Q: What does r2SCAN give for Ti₂NbGa (#123)?
A: The 450 nm reflectance is 56 %, the 550 nm reflectance is 56 %, the 633 nm reflectance is 53 % and the 650 nm reflectance is 55 %.

Q: What does HSE06 give for AgPbFeF₆ (#102)?
A: The calculated bandgap energy is 3.69 eV.

Task: estimate the r2SCAN result for ordered CuGeAs₀.₅P₁.₅ (#5).
Answer: copper electric field gradient (V_zz) 2.24 ×10²¹ V/m², η_Q(Cu) 0.52, abs(C_Q) for Cu 11.9 MHz, position of the highest-frequency peak in the copper NQR spectrum 6.21 MHz, germanium electric field gradient (V_zz) 0.96 ×10²¹ V/m² and η_Q(Ge) 0.63

Q: What does r2SCAN give for TiTaGe₂Sb₂ (#99)?
A: The unscreened Drude ħω_p is 3.00 eV, the lowest unscreened intraband plasma energy over electric-field directions is 1.48 eV, the first (lowest) plasmon energy is 18.47 eV, the absorptance averaged over the solar spectrum in the opaque limit is 50 %, the luminous transmittance of a 10 nm thick film is 16 % and the width of the hyperbolic region is 0.00 eV.